{"compound": "rutile VO2", "space_group": "P42/mnm", "system": "+2% uniaxial strain along [110], other dimensions held", "method": "LAK", "DOS within ~0.2 eV of E_F [states/eV per atom]": 0.424, "DOS spin polarization near E_F [%]": 100, "highest spin magnetic moment among all atomic sites [μB]": 1.162}
{"compound": "Bi2Pt2LaBa", "space_group": "P-3m1", "method": "HSE06", "remark": "without LO-TO splitting", "top zone-centre optical mode [cm⁻¹]": 144}
{"compound": "Al3In2P5", "space_group": "I-4m2", "system": "at a pressure of 1 GPa", "method": "PBE0", "calculated band-gap energy [eV]": 2.73}
{"compound": "CdSe", "space_group": "Fm-3m", "method": "PET-OMAD-S (machine-learned potential)", "bulk modulus B [GPa]": 66, "measured": "bulk modulus = 74 GPa (6-coordinate, high-pressure phase)"}
{"compound": "TaVAl2", "space_group": "P4/mmm", "method": "PBEsol", "E_f [eV per atom]": -0.19}
{"compound": "Ni2MgO3", "space_group": "C2/m", "method": "optPBE-vdW", "remark": "doubtful", "harmonic average of the effective mass of holes over crystal directions [m_0]": 1.575}
{"compound": "RhLa2", "space_group": "R-3m", "system": "biaxially strained by -2.4% in the (0001) plane, cell otherwise fixed", "method": "r²SCAN", "remark": "without LO-TO splitting", "top zone-centre optical mode [cm⁻¹]": 132}
{"compound": "Cd2Sn2P3Sb", "space_group": "C2", "method": "r²SCAN+rVV10", "calculated band-gap energy [eV]": 0.46}
{"compound": "RuNb5", "space_group": "P4/mmm", "system": "+1.6% [100] uniaxial strain, lateral dimensions fixed", "method": "PBEsol", "wavenumber of the lowest-lying optical phonon at the Brillouin zone centre (negative if imaginary) [cm⁻¹]": 76.47}
{"compound": "Sr2Zn2In2Al3Ga", "space_group": "C2", "method": "r²SCAN+rVV10", "E_f [eV per atom]": -0.34}
{"compound": "Sr3Zn3Bi2AsH3", "space_group": "R3", "method": "PBEsol", "E_f [eV per atom]": -0.59}
{"compound": "Al2Cu2Ti", "space_group": "I4/mmm", "method": "rev-vdW-DF2", "E_f [eV per atom]": -0.15}